[transition-state theory on optB88-vdW//r2SCAN+rVV10] a-Al2O3 surface covered with fluorine at 7.2 atoms/nm², bis(cyclopentadienyl)ruthenium adsorbed, lateral cell area 1.11 nm², under 10 Pa of gas (remark: not checked against measurements; one patch of a glass that a learned potential made; the slab has a lower form): log10 of the fractional coverage of physisorbed or chemisorbed intact molecules in equilibrium with the gas at 250 °C, not counting reactions = -3.2
[transition-state theory on optB88-vdW//r2SCAN+rVV10] clean NiAl(110) surface, tetrakis(tert-butoxo)hafnium adsorbed, lateral cell area 0.92 nm², under 10 Pa of gas (remark: not checked against measurements; crowded by its periodic images): log10 of the fractional coverage of physisorbed or chemisorbed intact molecules in equilibrium with the gas at 250 °C, not counting reactions = -1.1
[transition-state theory on r2SCAN+rVV10] clean TiN(100) surface, MoCl5 adsorbed on a full inhibitor layer of 1-octanethiol (bound by OctSH → C8H17S* + ½ H2; 5.6 per nm²), less one molecule per cell,, lateral cell area 1.78 nm², under 10 Pa of gas (remark: not checked against measurements; the adsorbed precursor is ionized, so this holds only at about one per cell; the reference layer relaxed to a lower form; with estimated vibrations): log10 of the fractional coverage of physisorbed or chemisorbed intact molecules in equilibrium with the gas at 400 °C, not counting reactions = -6.4
[transition-state theory on HSE06-D3(BJ)//r2SCAN+rVV10] amorphous SiO2 with 4.1 OH per 100 Å² of surface, HfCl4 adsorbed on a full inhibitor layer of octylphosphonic acid (bound by OctPO3H2 + OH* → PC8H18O3* + H2O; 4.1 per nm²), lateral cell area 1.45 nm², under 10 Pa of gas (remark: not checked against measurements; one patch of a glass that a learned potential made; the slab has a lower form; with estimated vibrations): log10 of the fractional coverage of physisorbed or chemisorbed intact molecules in equilibrium with the gas at 250 °C, not counting reactions = -7.9
[transition-state theory on HSE06-D3(BJ)//r2SCAN+rVV10] amorphous Si3N4, surface groups: 4.3 NH2/nm² + 4.3 NH/nm², triisobutylaluminium adsorbed, lateral cell area 2.33 nm², under 10 Pa of gas (remark: not checked against measurements; one patch of a glass that a learned potential made; the slab has a lower form): log10 of the fractional coverage of physisorbed or chemisorbed intact molecules in equilibrium with the gas at 250 °C, not counting reactions = 0.0
[transition-state theory on rev-vdW-DF2//r2SCAN+rVV10] a-HfO2 surface covered with fluorine at 6.7 atoms/nm², MoO2Cl2 adsorbed on a full inhibitor layer of (dimethylamino)trimethylsilane (bound by SiMe3(NMe2) + F* → C2H6N* + SiC3H9F; 2.5 per nm²), lateral cell area 1.19 nm², under 10 Pa of gas (remark: not checked against measurements; one patch of a glass that a learned potential made; the slab has a lower form; with estimated vibrations): log10 of the fractional coverage of physisorbed or chemisorbed intact molecules in equilibrium with the gas at 400 °C, not counting reactions = -7.0
[transition-state theory on rev-vdW-DF2//r2SCAN+rVV10] clean (110) facet of W, tetrakis(dimethylamido)hafnium adsorbed on a full inhibitor layer of (dimethylamino)dimethyl(3,3,3-trifluoropropyl)silane (bound by SiMe2(C2H4CF3)(NMe2) → SiC6H13NF3* + CH3*; 1.3 per nm²), lateral cell area 1.48 nm², under 10 Pa of gas (remark: not checked against measurements; the inhibitors move aside, over an unknown barrier; with estimated vibrations): log10 of the fractional coverage of physisorbed or chemisorbed intact molecules in equilibrium with the gas at 250 °C, not counting reactions = -6.9
[transition-state theory on ωB97M-V//r2SCAN+rVV10] amorphous MoO3 with 4.1 OH per nm² (a model of molybdenum's native oxide), carrying the product of O-H* + MoF6 → O-MoF5* + HF, H2 adsorbed, 1.46 nm² cell, gas at 10 Pa (remark: not checked against measurements; one patch of a glass that a learned potential made; the precursor's own reaction is doubtful): log10 of the fractional coverage of physisorbed or chemisorbed intact molecules in equilibrium with the gas at 250 °C, not counting reactions = -7.3
[transition-state theory on r2SCAN+rVV10] bare Mo(110), MoO2Cl2 adsorbed on a full inhibitor layer of CF3C2H4SH (bound by CF3C2H4SH → C3H4SF3* + ½ H2; 5.9 per nm²), 1.54 nm² cell, gas at 10 Pa (remark: not checked against measurements; it binds more strongly between the inhibitors; with estimated vibrations): log10 of the fractional coverage of physisorbed or chemisorbed intact molecules in equilibrium with the gas at 400 °C, not counting reactions = -10.9
[transition-state theory on r2SCAN+rVV10] clean (0001) facet of Ru, RuO4 adsorbed on a full inhibitor layer of butyltrihydroxysilane (bound by Si(nBu)(OH)3 → SiC4H11O3* + ½ H2; 5.1 per nm²), lateral cell area 1.57 nm², under 10 Pa of gas (remark: not checked against measurements; the adsorbed precursor is ionized, so this holds only at about one per cell; with estimated vibrations): log10 of the fractional coverage of physisorbed or chemisorbed intact molecules in equilibrium with the gas at 250 °C, not counting reactions = -2.6
[transition-state theory on rev-vdW-DF2//r2SCAN+rVV10] clean (110) facet of Cu, HfCl4 adsorbed on a full inhibitor layer of aniline (bound by aniline → C6H6N* + ½ H2; 3.7 per nm²), less one molecule per cell,, lateral cell area 1.08 nm², under 10 Pa of gas (remark: not checked against measurements; with estimated vibrations): log10 of the fractional coverage of physisorbed or chemisorbed intact molecules in equilibrium with the gas at 250 °C, not counting reactions = 0.0
[transition-state theory on optB88-vdW//r2SCAN+rVV10] uncovered cubic TaN(100) in a distorted form, HfCl4 adsorbed on a full inhibitor layer of (dimethylamino)trimethylsilane (bound by SiMe3(NMe2) → SiC5H14N* + ½ H2; 1.9 per nm²), less one molecule per cell,, lateral cell area 1.54 nm², under 10 Pa of gas (remark: not checked against measurements; its electronic state is in doubt; the ideal slab's distortion is peculiar to this cell; with estimated vibrations): log10 of the fractional coverage of physisorbed or chemisorbed intact molecules in equilibrium with the gas at 250 °C, not counting reactions = 0.0
[transition-state theory on ωB97M-V//r2SCAN+rVV10] amorphous WO3 with 4.1 OH per nm² (a model of tungsten's native oxide), MoO2Cl2 adsorbed on a full inhibitor layer of trimethoxy(propyl)silane (bound by Si(nPr)(OMe)3 + H* → SiC5H13O2* + CH4O; 2.0 per nm²), less one molecule per cell,, 1.46 nm² cell, gas at 10 Pa (remark: not checked against measurements; one patch of a glass that a learned potential made; with estimated vibrations): log10 of the fractional coverage of physisorbed or chemisorbed intact molecules in equilibrium with the gas at 400 °C, not counting reactions = -9.2
[transition-state theory on HSE06-D3(BJ)//r2SCAN+rVV10] AlN(0001), with NH2 on three in four of the top Al atoms and NH3 on the rest, carrying the product of N-H* + Ru(EtCp)(dmpd) → N-Ru(EtCp)* + Hdmpd, H2 adsorbed, lateral cell area 1.00 nm², under 10 Pa of gas (remark: not checked against measurements; the polar slab has an unscreened field; the precursor's own reaction is doubtful): log10 of the fractional coverage of physisorbed or chemisorbed intact molecules in equilibrium with the gas at 250 °C, not counting reactions = -6.3
[transition-state theory on rev-vdW-DF2//r2SCAN+rVV10] SiC (4H polytype, (0001) surface, one H bound to each top Si), tricarbonyl(2,3-dimethylbutadiene)ruthenium adsorbed, lateral cell area 0.98 nm², under 10 Pa of gas (remark: not checked against measurements; on the hexagonally stacked one of this polytype's two terraces): log10 of the fractional coverage of physisorbed or chemisorbed intact molecules in equilibrium with the gas at 250 °C, not counting reactions = -10.4
[transition-state theory on r2SCAN+rVV10] 2×1 reconstruction of the Si0.5Ge0.5 (100) surface terminated with one hydrogen per dimerized atom, (cyclopentadienyl)tris(dimethylamido)hafnium adsorbed, lateral cell area 1.22 nm², under 10 Pa of gas (remark: not checked against measurements; one random arrangement of the alloy): log10 of the fractional coverage of physisorbed or chemisorbed intact molecules in equilibrium with the gas at 250 °C, not counting reactions = -9.4
[transition-state theory on optB88-vdW//r2SCAN+rVV10] wurtzite CoO(0001) with 5.7 bridging OH per nm² (a model of native cobalt oxide), tetrakis(dimethylamido)hafnium adsorbed on a full inhibitor layer of (dimethylamino)trimethylsilane (bound by SiMe3(NMe2) + H* → SiC3H9* + C2H7N; 2.8 per nm²), less one molecule per cell,, lateral cell area 1.40 nm², under 10 Pa of gas (remark: not checked against measurements; this method nearly closes the oxide's gap; with estimated vibrations): log10 of the fractional coverage of physisorbed or chemisorbed intact molecules in equilibrium with the gas at 250 °C, not counting reactions = -14.1
[transition-state theory on HSE06-D3(BJ)//r2SCAN+rVV10] Si(100)-(2×1):OH,H (one pair per dimer, OH confined to one side of the dimer row), tetrakis(dimethylamido)hafnium adsorbed on a full inhibitor layer of (dimethylamino)trimethylsilane (bound by SiMe3(NMe2) + H* → SiC3H9* + C2H7N; 3.4 per nm²), less one molecule per cell,, lateral cell area 1.18 nm², under 10 Pa of gas (remark: not checked against measurements; with estimated vibrations): log10 of the fractional coverage of physisorbed or chemisorbed intact molecules in equilibrium with the gas at 250 °C, not counting reactions = -7.5
[transition-state theory on r2SCAN+rVV10] clean (110) facet of Ta, tricarbonyl(trimethylenemethane)ruthenium adsorbed, lateral cell area 1.23 nm², under 10 Pa of gas (remark: the adsorbed molecule has a nearly broken bond): log10 of the fractional coverage of physisorbed or chemisorbed intact molecules in equilibrium with the gas at 250 °C, not counting reactions = 0.0